{"compound": "Sr2La3H13", "space_group": "C2", "system": "element: H, temperature: 600, vacancies: 2", "method": "PET-MAD corrected by r2SCAN, by classical dynamics", "log10 of the H tracer diffusion coefficient (or its upper bound) at 600 K with 2% H vacancies, from MD with a DFT-corrected potential [cm²/s]": -5.14, "log H-ion conductivity (or upper bound) at 600 K with 2% H vacancies [log₁₀ of S/cm]": 0.32, "activation energy for H diffusion with 2% H vacancies from MD with a DFT-corrected potential [eV]": 0.26}
{"compound": "perovskite cesium calcium hydride", "system": "element: H, temperature: 600, vacancies: 2", "method": "PET-MAD corrected by r2SCAN, by classical dynamics", "remark": "an upper limit", "log10 of the H tracer diffusion coefficient (or its upper bound) at 600 K with 2% H vacancies, from MD with a DFT-corrected potential [cm²/s]": -7.41, "log H-ion conductivity (or upper bound) at 600 K with 2% H vacancies [log₁₀ of S/cm]": -2.34}